transition-state theory on r²SCAN+rVV10 run on bare Cu(111) slab, reaction Ru(EtCp)2 → C14H17Ru* + H* (by C-H scission; Ru(EtCp)2 = bis(ethylcyclopentadienyl)ruthenium) at a full inhibitor layer of isopropanol (bound by iPrOH → C3H7O* + ½ H2; 3.4 per nm²), less one molecule per cell,, supercell area 1.48 nm², p_gas = 10 Pa (remark: not checked against measurements; the inhibitors move aside, over an unknown barrier; with estimated vibrations) finished: activation energy for reaction out of the adsorbed state from the Arrhenius equation at 250 °C = 1.16 eV, base-10 logarithm of the Arrhenius A factor for reaction from the adsorbed precursor state in s⁻¹ at 250 °C = 13.9, log k (base 10, k in s⁻¹) for the surface reaction from the adsorbed state at 250 °C = 2.7, log10 of the rate constant of the reverse reaction in s⁻¹ at 250 °C = 6.2, base-10 logarithm of the reactive sticking coefficient, 250 °C = -6.7
transition-state theory on r²SCAN+rVV10 run on bare TiN(100) slab, reaction C8H11O2Si* + H2 → C8H12O2Si + H* at a full inhibitor layer of trimethoxy(phenyl)silane (bound by SiPh(OMe)3 → SiC8H11O2* + CH3O*; 1.1 per nm²), supercell area 1.78 nm², p_gas = 10 Pa (remark: this method missed its lab check on layers' densities and losses; its electronic state is in doubt; other bonds change too) finished: log10(r_net / s⁻¹) per site at 150 °C, competing reactions neglected = -23.8, log10(r_net / s⁻¹) per site at 250 °C, competing reactions neglected = -18.9, log10(r_net / s⁻¹) per site at 350 °C, competing reactions neglected = -15.6, log10(r_net / s⁻¹) per site at 450 °C, competing reactions neglected = -13.2
rev-vdW-DF2//r²SCAN+rVV10 run on amorphous HfO2 with 6.7 OH/nm², reaction O-[C8H11O2Si]* + HfCp(NMe2)3 → O-Hf(C5H5)(NMe2)2* + [C8H11O2Si]NMe2* (HfCp(NMe2)3 = (cyclopentadienyl)tris(dimethylamido)hafnium) at a full inhibitor layer of trimethoxy(phenyl)silane (bound by SiPh(OMe)3 + H* → SiC8H11O2* + CH4O; 2.5 per nm²), less one molecule per cell,, surface cell area 1.19 nm² (remark: not checked against measurements; an unconfirmed saddle; one patch of a glass that a learned potential made; other bonds change too; the reference layer relaxed to a lower form) finished: ETS − E(separated reactants) = 1.26 eV, transition-state energy relative to the adsorbed state = 2.21 eV
transition-state theory on r²SCAN+rVV10 run on bare Ru(0001) slab, tetrakis(dimethylamido)hafnium adsorbed on a full inhibitor layer of diethyl disulfide (bound by Et2S2 → 2 C2H5S*; 2.5 per nm²), surface cell area 1.57 nm² (remark: not checked against measurements; with estimated vibrations) finished: 150 °C rate constant for desorption as the intact molecule, as log10(k/s⁻¹) = 12.2
ωB97M-V//r²SCAN+rVV10 run on AlN(0001) with 0.75 ML NH2 and 0.25 ML NH3 on the surface Al atoms, after the reaction N-H* + MoO2Br2 → N-MoO2Br* + HBr, H2 adsorbed, surface cell area 1.00 nm² (remark: not checked against measurements; the polar slab has an unscreened field; the precursor's own reaction is doubtful) finished: energy change on adsorption of the intact molecule (negative if bound) = -0.09 eV
r²SCAN+rVV10 run on bare W(110) slab, reaction [C4H9S]* + Hf(NMe2)4 → NMe2* + [C4H9S]Hf(NMe2)3 (Hf(NMe2)4 = tetrakis(dimethylamido)hafnium) at a full inhibitor layer of butanethiol (bound by BuSH → C4H9S* + ½ H2; 6.1 per nm²), surface cell area 1.48 nm² (remark: not checked against measurements; an inhibitor lifts off the surface, over an unknown barrier; from a constrained structure, not a true saddle) finished: ETS − E(separated reactants) = 7.94 eV, transition-state energy relative to the adsorbed state = 8.43 eV
optB88-vdW//r²SCAN+rVV10 run on amorphous SiO2 with 4.1 OH/nm², reaction O-H* + Si(NCO)4 → O-Si(NCO)3* + HNCO at a full inhibitor layer of (dimethylamino)trimethylsilane (bound by SiMe3(NMe2) + H* → SiC3H9* + C2H7N; 2.8 per nm²), less one molecule per cell,, surface cell area 1.45 nm² (remark: not checked against measurements; one patch of a glass that a learned potential made; the slab has a lower form) finished: ETS − E(separated reactants) = 0.55 eV, transition-state energy relative to the adsorbed state = 1.65 eV, shift of the transition-state energy by the inhibitor, inhibited less uninhibited surface, each at its best site = 0.37 eV, ΔE_rxn (separated reactants → adsorbed products) = -1.04 eV, reaction energy from the separated reactants to the separated products = -0.53 eV
transition-state theory on optB88-vdW//r²SCAN+rVV10 run on wurtzite CoO(0001) with 5.7 bridging OH per nm² (a model of native cobalt oxide), tetrakis(dimethylamido)hafnium adsorbed on a full inhibitor layer of butylphosphonic acid (bound by BuPO3H2 → PC4H10O3* + H*; 2.8 per nm²), supercell area 1.40 nm², p_gas = 10 Pa (remark: not checked against measurements; this method nearly closes the oxide's gap; with estimated vibrations) finished: log10 of the equilibrium site occupancy (fraction of sites) by the intact molecule at 250 °C, neglecting reactions = -3.2
rev-vdW-DF2//r²SCAN+rVV10 run on bare TiC(100), reaction Ru(tmm)(CO)3 → Ru(tmm)(CO)2* + CO* (Ru(tmm)(CO)3 = tricarbonyl(trimethylenemethane)ruthenium) at a full inhibitor layer of butanethiol (bound by BuSH → C4H9S* + H*; 2.5 per nm²), 1.21 nm² cell (remark: not checked against measurements) finished: ΔE_rxn (separated reactants → adsorbed products) = -0.36 eV
transition-state theory on r²SCAN+rVV10 run on beta-Si3N4 (0001) with 6.0 OH and 6.0 NH groups per nm², reaction O-H* + Mo(PhEt)2 → O-Mo(PhEt)(PhEt·H)* (Mo(PhEt)2 = bis(ethylbenzene)molybdenum), supercell area 1.50 nm², p_gas = 10 Pa (remark: this method missed its lab check on sticking probabilities; a lower path may exist; the product can fall back, so it assumes a further step that takes 1 s; the slab has a lower form) finished: log10(r_net / s⁻¹) per site at 150 °C, competing reactions neglected = -12.3, log10(r_net / s⁻¹) per site at 250 °C, competing reactions neglected = -12.9, log10(r_net / s⁻¹) per site at 350 °C, competing reactions neglected = -13.2, log10(r_net / s⁻¹) per site at 450 °C, competing reactions neglected = -13.5
transition-state theory on rev-vdW-DF2//r²SCAN+rVV10 run on bare Mo(110) slab, (tert-butylimido)tris(dimethylamido)tantalum adsorbed on a full inhibitor layer of aniline (bound by aniline → C6H6N* + ½ H2; 2.6 per nm²), supercell area 1.54 nm², p_gas = 10 Pa (remark: not checked against measurements; with estimated vibrations) finished: log10 of the equilibrium site occupancy (fraction of sites) by the intact molecule at 250 °C, neglecting reactions = -9.0